Relaxed structures from a DFT study of the gas-phase protolysis Rh(Me-amd)(CO)2 + N2H4 → Rh(NH2NH)(CO)2 + HMe-amd; HMe-amd: N,N'-dimethylacetamidine, Me-amd: N,N'-dimethylacetamidinate

They can include metastable forms and fragments. Learned potentials proposed many of the starting structures.

The products' complex (6 C, 13 H, 4 N, 2 O and 1 Rh atoms, singlet), relaxed in ωB97X-D3(BJ):
26
pbc="F F F"
Rh 0.267 -1.144 -1.691
C 1.729 -1.206 1.03
H 2.493 -1.475 0.289
H 2.21 -0.55 1.772
H 1.418 -2.136 1.541
N 0.616 -0.559 0.343
C -0.227 0.153 1.045
C -0.14 0.242 2.55
H 0.112 -0.733 2.987
H -1.084 0.586 2.989
H 0.649 0.955 2.84
N -1.184 0.847 0.416
C -2.175 1.693 1.044
H -2.884 1.121 1.666
H -1.727 2.489 1.664
H -2.752 2.18 0.246
C -0.015 -1.548 -3.472
O -0.189 -1.763 -4.582
C 0.561 -2.948 -1.226
O 0.714 -4.048 -0.954
N -0.185 0.805 -2.105
H -0.543 1.023 -3.024
H -1.083 0.863 -0.632
N 0.84 1.782 -1.851
H 1.757 1.384 -2.031
H 0.823 1.988 -0.856

The reactants' complex (6 C, 13 H, 4 N, 2 O and 1 Rh atoms, singlet), relaxed in ωB97X-D3(BJ):
26
pbc="F F F"
Rh 0.41 -1.174 -1.61
C 1.852 -0.906 1.056
H 2.653 -1.176 0.353
H 2.271 -0.144 1.735
H 1.63 -1.806 1.664
N 0.706 -0.42 0.302
C -0.318 0.181 0.966
C -0.21 0.283 2.478
H 0.589 0.987 2.759
H 0.045 -0.691 2.92
H -1.143 0.633 2.931
N -1.325 0.662 0.297
C -2.432 1.299 0.983
H -2.972 0.616 1.665
H -2.134 2.189 1.571
H -3.164 1.641 0.235
C 0.224 -1.759 -3.374
O 0.12 -2.093 -4.462
C 0.722 -2.902 -0.991
O 0.89 -3.955 -0.586
N 0.956 1.781 -1.804
H 1.428 1.388 -0.994
H 0.502 2.63 -1.473
N -0.074 0.831 -2.12
H -0.856 0.904 -1.43
H -0.369 1 -3.073
